Simulation summary

- hydrogenated amorphous silicon carbide (SiC:H) with 42% H (modelled as Si40C44H60), reaction Si-CH3 + CH3OH → Si-OCH3 + CH4 of one molecule with one Si-CH3 bond, at one 1.85 Å bond picked for a low transition state, with the attacked Si bonded to 4 C, and the leaving C to 3 H and 1 Si at angles of 105°, 111° and 116° to the bond: PBE0-D3(BJ) on r2SCAN+rVV10 geometries (remark: the same calculation in r2SCAN+rVV10 missed its lab check on reaction energies; the glass is a bond-switching model) reaction energy E_rxn (w.r.t. the isolated molecule and bare glass, by-product outgassed, negative if downhill) -1.17 eV
- zinc-blende ZnS(110), with one H2S for each top Zn, a third of them split into SH and H, band of the antisymmetric deformation of CH3 bonded to Si (6 modes per cell) at the reacting site after the step S-H* + SiMe3(NMe2) → S-SiMe3* + HNMe2, 1.2 nm² cell: rev-vdW-DF2 (remark: the product may have lower forms) harmonic band position averaged over modes with intensities as weights 1400 cm-1